Relaxed structures from a DFT study of Nb on Si's site at the C core of the Frank partial of vacancy type in SiC (P63mc)

They can include metastable forms and reference structures, such as a clean host or a free molecule. Learned potentials proposed many of the starting structures, and made any amorphous part.

The defect in the dipole's cell (C360NbSi359, net moment 1 μB), relaxed in r2SCAN:
720
Lattice="15.9459 -19.0004 0.0069 16.0182 19.0004 0.1043 0 0 12.3107" pbc="T T T"
C 15.935 -9.074 0.031
Si 19.472 -8.432 0.049
C 21.251 -8.991 0.052
C 14.192 -6.486 0.051
C 19.478 -6.544 0.071
Si 15.978 -5.927 0.068
Si 21.233 -5.862 0.074
C 16.024 -4.057 0.103
C 21.249 -3.996 0.093
C 10.698 -3.714 0.067
Si 17.788 -3.435 0.108
Si 12.532 -3.325 0.104
C 17.864 -1.562 0.148
Si 21.354 -0.913 0.149
C 9.026 3.045 0.1
Si 10.75 3.783 0.134
Si 21.25 3.988 0.145
Si 16.034 4.058 0.147
C 10.71 5.64 0.107
Si 7.124 5.767 0.058
C 21.278 5.848 0.106
C 16.014 5.932 0.119
Si 12.468 6.392 0.112
Si 17.773 6.57 0.113
C 7.128 7.67 0.062
C 12.475 8.268 0.093
C 17.77 8.462 0.09
Si 10.664 8.692 0.082
Si 15.994 9.08 0.089
C 10.664 10.572 0.063
C 12.649 -1.495 0.188
Si 16.122 -0.932 0.158
Si 10.929 -0.822 0.195
C 16.119 0.933 0.187
C 11.032 0.96 0.218
Si 14.38 1.554 0.195
Si 19.537 1.551 0.218
C 14.296 3.415 0.153
C 19.494 3.421 0.153
C 21.274 0.916 0.301
Nb 8.935 0.978 0.533
Si 6.368 0.185 1.328
C 25.26 0.46 1.346
C 7.983 -3.342 1.438
Si 4.455 -2.326 1.432
C 4.499 -0.368 1.363
Si 0.794 0.322 1.43
C 16.791 -16.755 1.473
C 18.626 -14.203 1.523
C 13.237 -14.039 1.502
Si 15.035 -13.489 1.515
Si 20.415 -13.52 1.549
C 15.044 -11.571 1.544
C 9.732 -11.102 1.52
Si 13.288 -10.823 1.537
C 7.944 -8.393 1.506
Si 11.513 -8.149 1.541
C 6.158 -5.69 1.484
Si 7.964 -5.244 1.475
C 2.626 -2.908 1.45
Si 24.225 -1.102 1.539
C 30.897 -0.306 1.54
Si 27.187 0.531 1.48
C 6.399 2.273 1.48
Si 2.676 2.875 1.474
C 20.406 -11.588 1.575
Si 18.61 -10.996 1.563
C 18.598 -9.096 1.581
C 13.265 -8.931 1.556
C 23.924 -8.739 1.6
Si 16.829 -8.456 1.577
Si 22.117 -8.3 1.595
C 16.841 -6.566 1.603
C 22.116 -6.433 1.609
C 11.515 -6.266 1.56
Si 18.607 -5.934 1.613
Si 13.334 -5.828 1.591
Si 23.864 -5.707 1.6
C 18.641 -4.062 1.64
C 13.386 -3.977 1.635
C 23.841 -3.887 1.597
Si 15.172 -3.413 1.646
Si 20.392 -3.402 1.64
Si 9.8 -3.014 1.604
Si 25.495 -2.973 1.592
C 29.11 -2.931 1.568
C 27.369 2.52 1.564
Si 29.191 3.025 1.577
Si 8.075 3.385 1.63
Si 23.879 3.798 1.577
C 8.029 5.271 1.626
C 23.935 5.644 1.589
Si 25.756 6.001 1.603
Si 9.791 6.119 1.638
Si 20.417 6.505 1.642
C 9.8 7.998 1.625
Si 7.984 8.384 1.605
C 15.126 8.426 1.632
C 20.418 8.386 1.622
Si 23.995 8.718 1.611
Si 13.333 8.948 1.628
Si 18.656 9.073 1.624
C 13.321 10.847 1.607
C 18.64 10.97 1.606
Si 11.512 11.305 1.601
Si 22.199 11.404 1.606
Si 16.857 11.631 1.604
C 11.496 13.219 1.589
C 16.839 13.554 1.585
Si 13.217 14.09 1.581
Si 18.635 14.166 1.581
Si 14.972 16.755 1.557
C 15.258 -1.548 1.692
C 20.485 -1.542 1.681
Si 13.526 -0.905 1.716
Si 18.725 -0.936 1.69
C 13.545 0.935 1.742
C 18.692 0.929 1.747
Si 16.954 1.563 1.724
C 11.683 3.336 1.69
C 16.897 3.44 1.689
C 22.095 3.358 1.688
Si 13.413 3.994 1.687
Si 18.642 4.055 1.687
C 13.377 5.848 1.657
C 18.643 5.93 1.656
Si 15.129 6.539 1.654
C 9.853 -1.158 1.781
Si 11.791 1.516 1.762
Si 22.167 1.513 1.879
C 8.615 -0.205 2.293
C 7.194 -0.68 2.748
Si 24.48 1.274 2.832
Si 3.565 0.298 2.935
C 14.045 -16.692 3.007
Si 15.879 -16.099 3.017
C 15.918 -14.174 3.049
Si 12.385 -13.299 3.046
Si 8.846 -7.857 3.045
C 8.828 -5.96 3.029
Si 5.294 -4.979 3.016
C 5.311 -3.052 2.985
Si 7.133 -2.586 2.952
C 1.72 -0.329 2.962
C 28.062 -0.269 3.042
C 3.603 2.23 3.003
Si 5.428 2.899 3.037
Si 17.718 -13.558 3.064
C 17.72 -11.638 3.094
C 12.386 -11.385 3.072
Si 15.944 -10.97 3.088
Si 21.264 -10.878 3.123
Si 10.639 -10.572 3.062
C 15.935 -9.074 3.109
C 21.25 -8.991 3.129
C 10.6 -8.681 3.073
Si 14.177 -8.365 3.101
Si 19.472 -8.432 3.126
Si 24.799 -8.034 3.14
C 14.192 -6.486 3.126
C 19.478 -6.544 3.148
C 24.799 -6.164 3.138
Si 15.978 -5.927 3.144
Si 10.654 -5.571 3.096
Si 26.521 -5.264 3.134
C 10.694 -3.701 3.143
Si 22.988 -3.314 3.135
C 26.492 -3.334 3.128
Si 28.158 -2.332 3.101
C 23.152 -1.418 3.11
Si 29.963 0.356 3.076
C 24.701 3.091 3.094
Si 26.546 3.323 3.112
C 5.394 4.867 3.081
C 26.604 5.245 3.137
Si 23.076 6.326 3.14
C 7.126 7.671 3.147
C 23.078 8.199 3.148
C 10.664 10.571 3.142
C 21.301 10.838 3.147
C 15.974 10.981 3.147
Si 14.175 11.555 3.142
Si 19.532 11.574 3.144
C 14.146 13.496 3.124
C 19.514 13.487 3.125
Si 15.927 14.186 3.12
C 15.902 16.116 3.099
Si 17.725 16.744 3.091
Si 21.233 -5.863 3.151
C 16.024 -4.057 3.178
C 21.25 -3.997 3.171
Si 17.788 -3.435 3.185
Si 12.535 -3.328 3.177
C 17.863 -1.562 3.223
Si 16.121 -0.932 3.23
Si 21.354 -0.913 3.226
C 8.996 2.875 3.191
C 14.296 3.414 3.231
C 19.494 3.421 3.23
Si 10.744 3.755 3.22
Si 21.25 3.987 3.222
Si 16.033 4.058 3.224
C 10.694 5.615 3.187
Si 7.119 5.768 3.152
C 21.278 5.848 3.183
C 16.013 5.931 3.197
Si 12.463 6.381 3.19
Si 17.773 6.569 3.191
C 12.471 8.26 3.171
C 17.77 8.462 3.168
Si 10.663 8.69 3.162
Si 21.321 8.949 3.158
Si 15.993 9.078 3.167
C 12.656 -1.501 3.252
Si 10.935 -0.855 3.289
C 11.017 0.929 3.346
C 16.116 0.933 3.261
Si 14.377 1.554 3.268
Si 19.538 1.551 3.295
C 21.275 0.916 3.378
Si 9.202 1.024 3.53
C 4.471 -0.379 4.447
Si 6.317 0.178 4.354
C 25.26 0.46 4.424
C 7.986 -3.344 4.513
C 2.615 -2.913 4.531
Si 4.439 -2.331 4.511
Si 0.79 0.321 4.51
C 16.789 -16.756 4.55
C 18.623 -14.204 4.6
C 13.237 -14.039 4.58
Si 15.035 -13.489 4.593
Si 20.411 -13.521 4.627
C 15.044 -11.571 4.621
C 9.732 -11.102 4.597
Si 18.609 -10.997 4.64
Si 13.288 -10.823 4.615
C 13.265 -8.93 4.632
C 7.944 -8.394 4.584
Si 11.513 -8.148 4.617
C 11.516 -6.264 4.634
C 6.158 -5.69 4.562
Si 7.965 -5.243 4.556
C 29.109 -2.932 4.646
Si 24.225 -1.102 4.616
C 30.894 -0.307 4.619
Si 27.187 0.531 4.558
C 6.354 2.268 4.566
C 27.369 2.52 4.641
Si 2.673 2.874 4.552
Si 14.971 16.754 4.636
C 20.403 -11.589 4.651
C 18.598 -9.096 4.659
C 23.925 -8.739 4.679
Si 16.829 -8.456 4.654
Si 22.118 -8.302 4.673
C 16.841 -6.566 4.679
C 22.116 -6.434 4.687
Si 18.607 -5.935 4.69
Si 13.335 -5.829 4.667
Si 23.864 -5.707 4.678
C 18.642 -4.062 4.717
C 13.39 -3.979 4.709
C 23.841 -3.887 4.675
Si 15.175 -3.415 4.722
Si 20.392 -3.403 4.717
Si 9.804 -3.012 4.69
Si 25.495 -2.973 4.67
Si 29.191 3.025 4.655
Si 8.041 3.31 4.71
Si 23.88 3.798 4.654
C 8.033 5.224 4.695
C 23.935 5.644 4.667
C 13.375 5.845 4.735
C 18.643 5.93 4.734
Si 25.756 6.001 4.68
Si 9.782 6.104 4.719
Si 15.128 6.538 4.732
Si 20.417 6.504 4.721
C 9.799 7.989 4.702
Si 7.984 8.384 4.684
C 15.125 8.424 4.71
C 20.418 8.386 4.701
Si 23.995 8.718 4.689
Si 13.331 8.945 4.706
Si 18.655 9.072 4.704
C 13.32 10.845 4.685
C 18.639 10.969 4.688
Si 11.512 11.304 4.679
Si 22.199 11.404 4.685
Si 16.856 11.63 4.683
C 11.496 13.219 4.667
C 16.836 13.551 4.664
Si 13.217 14.09 4.659
Si 18.631 14.162 4.659
C 15.263 -1.551 4.766
C 20.486 -1.543 4.758
Si 13.532 -0.911 4.787
Si 18.726 -0.936 4.766
C 13.558 0.93 4.818
C 18.693 0.928 4.822
Si 16.955 1.563 4.798
C 11.682 3.326 4.771
C 16.897 3.439 4.766
C 22.095 3.358 4.765
Si 13.413 3.993 4.765
Si 18.643 4.054 4.764
C 9.927 -1.176 4.877
Si 11.819 1.51 4.86
Si 22.167 1.513 4.956
C 8.749 -0.077 5.183
C 7.27 -0.569 5.739
Si 24.48 1.274 5.909
Si 7.172 -2.524 6.004
C 1.714 -0.329 6.042
Si 3.558 0.296 6.013
C 14.045 -16.693 6.085
Si 15.879 -16.099 6.095
C 15.918 -14.174 6.127
Si 17.717 -13.558 6.142
Si 12.385 -13.299 6.123
C 12.386 -11.385 6.149
Si 10.639 -10.572 6.139
C 10.601 -8.682 6.149
Si 8.847 -7.857 6.123
C 8.831 -5.96 6.107
Si 5.308 -4.959 6.093
C 5.338 -3.016 6.059
C 28.062 -0.269 6.12
C 3.591 2.231 6.084
Si 5.41 2.903 6.111
C 17.719 -11.638 6.172
Si 15.944 -10.97 6.166
Si 21.266 -10.883 6.199
C 15.935 -9.074 6.186
C 21.252 -8.994 6.207
Si 14.178 -8.366 6.178
Si 19.472 -8.433 6.204
Si 24.799 -8.034 6.218
C 14.193 -6.487 6.203
C 19.478 -6.545 6.226
C 24.8 -6.164 6.216
Si 15.979 -5.928 6.221
Si 21.233 -5.863 6.229
Si 10.658 -5.575 6.174
Si 26.521 -5.263 6.212
C 21.249 -3.997 6.248
C 10.703 -3.71 6.219
Si 22.988 -3.314 6.213
C 26.492 -3.334 6.206
Si 28.158 -2.331 6.18
C 23.151 -1.418 6.187
Si 29.963 0.355 6.155
C 24.701 3.091 6.172
Si 26.546 3.323 6.19
C 5.388 4.87 6.159
C 26.605 5.245 6.215
Si 7.122 5.751 6.221
Si 23.076 6.326 6.218
C 7.129 7.659 6.218
C 23.078 8.199 6.226
C 12.47 8.258 6.249
C 17.769 8.461 6.247
Si 10.662 8.688 6.239
Si 21.322 8.95 6.236
Si 15.993 9.078 6.245
C 10.664 10.569 6.219
C 21.302 10.839 6.226
C 15.974 10.981 6.226
Si 14.175 11.554 6.22
Si 19.537 11.58 6.222
C 14.146 13.495 6.202
C 19.524 13.499 6.202
Si 15.926 14.186 6.199
C 15.9 16.115 6.179
Si 17.722 16.745 6.171
C 16.026 -4.058 6.255
Si 17.79 -3.436 6.262
Si 12.543 -3.334 6.254
C 17.867 -1.563 6.299
C 12.683 -1.508 6.333
Si 16.127 -0.933 6.306
Si 21.354 -0.913 6.304
C 16.123 0.931 6.337
Si 14.388 1.553 6.346
C 8.994 2.869 6.274
C 14.297 3.413 6.307
C 19.494 3.421 6.307
Si 10.739 3.752 6.3
Si 21.25 3.987 6.3
Si 16.035 4.057 6.301
C 10.693 5.611 6.265
C 21.278 5.848 6.261
C 16.013 5.931 6.275
Si 12.462 6.38 6.269
Si 17.773 6.569 6.269
Si 10.972 -0.863 6.375
C 11.046 0.925 6.431
Si 19.538 1.55 6.372
C 21.275 0.916 6.455
Si 9.228 1.03 6.576
Si 6.359 0.225 7.397
C 4.495 -0.362 7.515
C 25.259 0.46 7.501
C 16.788 -16.755 7.63
C 6.164 -5.681 7.638
Si 7.969 -5.232 7.628
C 7.997 -3.325 7.579
C 2.626 -2.905 7.607
Si 4.455 -2.312 7.586
Si 0.792 0.322 7.59
Si 27.187 0.531 7.636
C 6.356 2.285 7.641
Si 2.671 2.875 7.632
C 18.622 -14.203 7.678
C 13.237 -14.039 7.658
Si 15.036 -13.489 7.671
Si 20.41 -13.518 7.704
C 15.045 -11.571 7.699
C 20.403 -11.587 7.729
C 9.733 -11.101 7.675
Si 18.609 -10.996 7.717
Si 13.288 -10.824 7.693
C 18.597 -9.095 7.736
C 13.267 -8.932 7.71
Si 16.829 -8.456 7.732
C 7.944 -8.393 7.661
Si 11.515 -8.152 7.694
C 11.52 -6.272 7.709
Si 13.338 -5.833 7.744
Si 25.495 -2.973 7.748
C 29.109 -2.932 7.724
Si 24.225 -1.102 7.694
C 30.895 -0.306 7.699
C 27.369 2.52 7.719
Si 29.191 3.025 7.733
Si 23.879 3.798 7.732
C 23.935 5.644 7.744
C 11.496 13.219 7.744
C 16.84 13.555 7.741
Si 13.217 14.09 7.737
Si 18.637 14.17 7.736
Si 14.971 16.755 7.715
C 23.925 -8.739 7.754
Si 22.117 -8.301 7.751
C 16.84 -6.566 7.758
C 22.115 -6.433 7.765
Si 18.606 -5.935 7.768
Si 23.864 -5.707 7.755
C 18.641 -4.062 7.795
C 13.396 -3.984 7.787
C 23.841 -3.887 7.753
Si 15.179 -3.417 7.8
Si 20.392 -3.403 7.796
Si 9.817 -3.013 7.761
C 15.277 -1.553 7.844
C 20.485 -1.543 7.836
Si 18.725 -0.937 7.845
Si 8.044 3.316 7.787
C 11.687 3.329 7.847
C 16.899 3.439 7.843
C 22.095 3.357 7.843
Si 13.417 3.995 7.842
Si 18.644 4.054 7.841
C 8.033 5.227 7.771
C 13.376 5.847 7.812
C 18.644 5.93 7.811
Si 25.756 6.001 7.758
Si 9.781 6.106 7.795
Si 15.129 6.539 7.809
Si 20.417 6.505 7.798
C 9.798 7.99 7.779
Si 7.983 8.384 7.756
C 15.125 8.425 7.788
C 20.419 8.387 7.778
Si 23.995 8.718 7.766
Si 13.332 8.945 7.784
Si 18.656 9.074 7.781
C 13.32 10.845 7.762
C 18.641 10.973 7.764
Si 11.512 11.304 7.756
Si 22.202 11.409 7.761
Si 16.858 11.632 7.76
C 9.946 -1.178 7.941
Si 13.552 -0.913 7.865
C 13.575 0.929 7.895
C 18.695 0.927 7.9
Si 11.839 1.514 7.938
Si 16.958 1.562 7.877
Si 22.166 1.513 8.034
C 8.765 -0.064 8.207
C 7.284 -0.558 8.785
Si 24.479 1.274 8.987
C 5.348 -3.009 9.134
Si 7.183 -2.515 9.071
C 1.729 -0.326 9.121
Si 3.583 0.303 9.088
C 14.045 -16.692 9.163
Si 15.879 -16.099 9.174
C 15.918 -14.174 9.206
Si 17.718 -13.557 9.221
Si 12.385 -13.299 9.201
C 12.386 -11.385 9.227
Si 15.945 -10.969 9.244
Si 10.639 -10.572 9.217
C 10.601 -8.681 9.228
Si 8.847 -7.856 9.199
C 8.832 -5.958 9.181
Si 10.663 -5.583 9.246
Si 5.313 -4.953 9.169
C 28.062 -0.269 9.198
Si 29.963 0.356 9.233
C 3.598 2.235 9.163
Si 5.417 2.911 9.187
C 24.7 3.092 9.25
C 5.389 4.875 9.235
Si 17.731 16.749 9.248
C 17.72 -11.638 9.25
Si 21.264 -10.878 9.275
C 15.935 -9.073 9.264
C 21.25 -8.991 9.284
Si 14.178 -8.365 9.257
Si 19.471 -8.431 9.282
Si 24.799 -8.034 9.295
C 14.192 -6.486 9.283
C 19.477 -6.543 9.304
C 24.799 -6.164 9.293
Si 15.978 -5.928 9.301
Si 21.233 -5.863 9.307
Si 26.521 -5.263 9.29
C 16.024 -4.057 9.336
C 21.249 -3.997 9.326
C 10.714 -3.725 9.286
Si 17.789 -3.436 9.341
Si 12.55 -3.338 9.33
Si 22.987 -3.314 9.291
C 26.492 -3.334 9.284
Si 28.158 -2.331 9.257
C 23.151 -1.418 9.265
C 9.002 2.876 9.348
Si 26.546 3.324 9.268
C 26.605 5.246 9.292
C 10.694 5.617 9.34
Si 7.117 5.768 9.289
C 21.278 5.848 9.339
Si 23.076 6.326 9.295
Si 12.464 6.383 9.346
Si 17.774 6.571 9.346
C 7.126 7.671 9.289
C 23.078 8.2 9.303
C 12.471 8.261 9.326
C 17.77 8.463 9.324
Si 10.662 8.691 9.315
Si 21.322 8.952 9.313
Si 15.994 9.08 9.322
C 10.664 10.571 9.296
C 21.304 10.842 9.302
C 15.975 10.983 9.303
Si 14.176 11.556 9.297
Si 19.538 11.583 9.299
C 14.148 13.497 9.279
C 19.528 13.504 9.279
Si 15.929 14.189 9.276
C 15.905 16.118 9.256
C 17.866 -1.564 9.381
C 12.7 -1.514 9.404
Si 11 -0.869 9.432
Si 16.125 -0.934 9.39
Si 21.354 -0.913 9.382
C 16.128 0.931 9.416
Si 14.395 1.554 9.426
C 14.301 3.414 9.384
C 19.494 3.421 9.385
Si 10.747 3.76 9.375
Si 21.25 3.987 9.378
Si 16.037 4.058 9.378
C 16.015 5.932 9.352
C 11.063 0.921 9.492
C 21.274 0.916 9.534
Si 19.537 1.55 9.451
Si 9.253 1.036 9.62
Si 6.394 0.244 10.481
C 4.524 -0.358 10.599
C 25.259 0.46 10.579
C 16.791 -16.754 10.708
C 13.237 -14.039 10.735
Si 15.035 -13.489 10.748
C 7.945 -8.393 10.738
C 6.164 -5.681 10.715
Si 7.97 -5.234 10.703
C 8.004 -3.328 10.654
C 2.634 -2.902 10.685
Si 4.466 -2.309 10.662
Si 0.797 0.323 10.666
Si 27.187 0.531 10.713
C 6.377 2.295 10.719
Si 2.675 2.876 10.709
C 18.625 -14.202 10.757
Si 20.414 -13.519 10.783
C 15.044 -11.571 10.777
C 20.405 -11.587 10.808
C 9.733 -11.101 10.753
Si 18.61 -10.996 10.796
Si 13.288 -10.823 10.77
C 18.597 -9.095 10.814
C 13.266 -8.931 10.789
C 23.924 -8.738 10.832
Si 16.829 -8.456 10.81
Si 22.117 -8.3 10.828
Si 11.514 -8.15 10.773
C 16.841 -6.566 10.836
C 22.115 -6.433 10.843
C 11.516 -6.268 10.791
Si 18.606 -5.934 10.846
Si 13.335 -5.829 10.826
Si 23.864 -5.707 10.833
C 23.841 -3.887 10.83
Si 9.832 -3.043 10.822
Si 25.495 -2.973 10.825
C 29.11 -2.931 10.801
Si 24.225 -1.102 10.772
C 30.898 -0.305 10.775
C 27.369 2.52 10.797
Si 29.191 3.026 10.811
Si 23.879 3.798 10.81
C 8.027 5.26 10.832
C 23.935 5.644 10.822
Si 25.756 6.001 10.836
Si 7.983 8.385 10.833
Si 23.995 8.718 10.844
C 13.321 10.848 10.839
C 18.642 10.974 10.841
Si 11.512 11.305 10.833
Si 22.202 11.409 10.838
Si 16.859 11.634 10.838
C 11.496 13.22 10.822
C 16.843 13.557 10.818
Si 13.217 14.091 10.814
Si 18.64 14.172 10.814
Si 14.973 16.756 10.791
C 18.641 -4.062 10.874
C 13.389 -3.978 10.872
Si 15.174 -3.414 10.881
Si 20.392 -3.403 10.874
C 15.264 -1.551 10.929
C 20.485 -1.542 10.915
Si 18.725 -0.936 10.924
C 11.693 3.341 10.918
Si 8.072 3.354 10.86
C 16.897 3.439 10.922
C 22.094 3.358 10.921
Si 13.419 3.999 10.917
Si 18.643 4.054 10.92
C 13.38 5.851 10.889
C 18.643 5.93 10.889
Si 9.785 6.117 10.872
Si 15.131 6.541 10.886
Si 20.417 6.505 10.875
C 9.799 7.998 10.855
C 15.127 8.427 10.865
C 20.419 8.387 10.855
Si 13.333 8.949 10.86
Si 18.657 9.075 10.858
C 9.977 -1.224 10.971
Si 13.535 -0.906 10.953
C 13.574 0.934 10.968
C 18.693 0.928 10.98
Si 11.835 1.525 11.007
Si 16.955 1.563 10.959
C 8.828 -0.175 11.149
Si 22.166 1.513 11.112
C 7.384 -0.566 11.862
Si 24.479 1.274 12.065
C 14.046 -16.692 12.24
Si 5.315 -4.956 12.247
C 5.356 -3.006 12.212
Si 7.2 -2.538 12.164
C 1.729 -0.326 12.195
Si 3.581 0.303 12.163
C 3.603 2.234 12.24
Si 15.88 -16.099 12.251
C 15.919 -14.174 12.283
Si 17.719 -13.557 12.298
Si 12.385 -13.299 12.279
C 17.72 -11.638 12.328
C 12.386 -11.385 12.305
Si 15.945 -10.969 12.321
Si 10.639 -10.572 12.295
C 10.6 -8.681 12.306
Si 14.177 -8.365 12.335
Si 8.846 -7.857 12.277
C 8.828 -5.959 12.26
Si 10.656 -5.578 12.332
Si 28.158 -2.331 12.334
C 23.152 -1.418 12.343
C 28.062 -0.269 12.275
Si 29.964 0.356 12.309
Si 5.426 2.901 12.262
C 24.7 3.092 12.327
Si 26.546 3.323 12.346
C 5.396 4.869 12.316
C 15.905 16.118 12.332
Si 17.73 16.749 12.323
Si 21.266 -10.879 12.354
Si 24.799 -8.034 12.373
C 24.799 -6.164 12.371
Si 26.521 -5.263 12.367
Si 22.988 -3.314 12.369
C 26.492 -3.334 12.361
C 26.604 5.245 12.37
Si 23.076 6.326 12.373
C 23.078 8.2 12.381
Si 21.322 8.95 12.39
C 21.303 10.84 12.378
C 15.975 10.983 12.38
Si 14.176 11.556 12.375
Si 19.538 11.582 12.377
C 14.148 13.497 12.356
C 19.529 13.504 12.357
Si 15.929 14.188 12.353
